{"formula": "D03 Fe3Ni", "xc": "PET-OMat-S (machine-learned potential)", "remark": "doubtful: the cell and its end members may not have kept one structure", "ΔE_mix vs. Im-3m Fe and Im-3m Ni [meV atom⁻¹]": 12.28}